Calculated properties

When Cu6TaNbSe8 in F-43m is calculated with r2SCAN, the root-mean-square displacement of Cu along one axis at 0 K is 0.050 angstrom, the root-mean-square displacement of Ta along one axis at 0 K is 0.030 angstrom, the root-mean-square displacement of Nb along one axis at 0 K is 0.034 angstrom and the root-mean-square displacement of Se along one axis at 0 K is 0.042 angstrom. We ran r2SCAN on NaAlSi3O8 in P-1 (at 300 K) and found that its third-order force as a percentage of the second-order force for classical thermal displacements is 13, its four-phonon scattering as a percentage of all scattering of heat-carrying phonons is 21 and its coherences' conductivity κC as a percentage of total lattice thermal conductivity is 33. We ran HSE06 on F4 Mn1 Rb1 in P2_1/c, monoclinic and found that its high-frequency dielectric constant ε∞ is 2.30, its refractive index is 1.52, its Δn is 0.020, its sub-bandgap reflectance is 0.042 and its electronic polarisability is 6.64 Å³ per formula unit. When ordered W0.5Mo0.5S2 in Amm2, orthorhombic is calculated with r2SCAN and r2SCAN+rVV10 (remark: signs depend on the cell's orientation), the electrooptic constant r13 is -0.38 pm/V, the electrooptic constant r51 is -0.38 pm/V, the electrooptic constant r33 is 0.32 pm/V, the electrooptic constant r23 is 0.30 pm/V and the electrooptic constant r42 is 0.11 pm/V.